Simulation summary

tetragonal Pb3SnSeTe3 (space group P4/mmm), (110) slab, thickness t = 6.4 Å; DFT (PBE); mean distance to the nearest neighbour 2.967 Å; distance between the film's outermost nuclei 3.375 Å; shortest distance between two atoms 2.818 Å
wurtzite AlSb (space group P63mc), (11-20) surface, 8.7 Å film; HSE06@PBE; electron affinity 3.51 eV; vs experiment: AlSb (zincblende, F-43m): electron affinity = 3.65 eV
tetragonal barium bismuth antimonide Ba4BiSb (space group I4mm), (100) slab, thickness t = 8.0 Å; DFT (PBE); mean distance to the nearest neighbour 3.578 Å; distance between the film's outermost nuclei 6.790 Å; shortest distance between two atoms 3.379 Å
orthorhombic ordered W0.5Mo0.5Si2 (space group Cmme), (110) slab, thickness t = 5.9 Å; WC; work function 4.79 eV
rhombohedral PdZnAl4 intermetallic (space group R-3m), neutral Zn on the Pd site, supercell of 24 atoms; DFT (PBEsol); mean outward shift of the defect site's first shell of neighbours 0.036 Å; largest shift of a host atom 0.039 Å
hexagonal zirconium tungsten nitride ZrWN2 (space group P-6), Zr-site Ti (6-fold site), 16.7% Ti doping; r2SCAN meta-GGA; density of states within about 0.4 eV of the Fermi level 0.152 states/eV per atom
RuCoNi (space group P3m1), (11-20) surface, 3.8 Å film; MACE-MPA-0 (machine-learned potential); surface energy 2.40 J/m2
orthorhombic palladium platinum sulfide PdPtS2 (space group Pmm2), (110) slab, thickness t = 6.0 Å; DFT (PBEsol); surface energy 0.73 J/m2
orthorhombic scandium aluminum nitride Sc2AlN3 (space group Cmcm); LAK; calculated band gap 1.03 eV
tetragonal ordered CdS0.4Se0.4Te0.2 (space group I-4m2); PBE+D3; calculated smallest direct gap 0.530 eV
tetragonal ordered Ba0.5Sr0.5TiO3 (space group I4mm), neutral Ba monovacancy, supercell of 40 atoms; optB88-vdW (remark: doubtful: the moment doesn't fit the electron count, so bands are partly filled on this k-mesh); net spin moment of the cell 0.831 μB; largest spin moment on one atom 0.051 μB
marcasite-type nickel diantimonide, (010) slab, thickness t = 9.4 Å; DFT-LDA; surface energy 1.02 J/m2
monoclinic ordered In0.4Ga0.2Al0.4P (space group Cm), (010) slab, thickness t = 8.0 Å; DFT (PBEsol); electron affinity 4.06 eV
rhombohedral Bi (space group R-3m), (0001) surface, 15.5 Å film; PBEsol+SOC (remark: doubtful: it includes the strain energy of another functional's geometry); surface energy 0.26 J/m2; vs experiment: Bi (phase not stated): mean surface energy = 0.5 J/m² (513 K)
orthorhombic ordered TaW0.5Mo0.5C2 (space group Amm2), neutral Ta monovacancy (site 1 of 2), supercell of 24 atoms; DFT (PBEsol); density of states within about 0.4 eV of the Fermi level 0.426 states/eV per atom
cubic TaCr2 intermetallic (space group Fd-3m), Ta-site Ti, 25% Ti doping; PBE+SOC; density of states within about 0.4 eV of the Fermi level 0.846 states/eV per atom